formula & case & method & remark & log10 of the net rate per site in s⁻¹ at 150 °C, for this reaction in the absence of competing ones & log10 of the net rate per site in s⁻¹ at 250 °C, for this reaction in the absence of competing ones & log10 of the net rate per site in s⁻¹ at 350 °C, for this reaction in the absence of competing ones \\
\hline
clean W(110) & reaction Hf(OiPr)4 → Hf(OiPr)3* + OiPr* (Hf(OiPr)4 = tetraisopropoxohafnium) at a full inhibitor layer of bis(dimethylamino)dimethylsilane (bound by SiMe2(NMe2)2 → SiC4H12N* + C2H6N*; 1.3 per nm²), 1.48 nm² cell, gas at 10 Pa & transition-state theory on rev-vdW-DF2//r²SCAN+rVV10 & not checked against measurements; from a constrained structure, not a true saddle; the inhibitors move aside, over an unknown barrier; the product can fall back, so it assumes a further step that takes 1 s; with estimated vibrations & -26.7 & -25.0 & -24.0 \\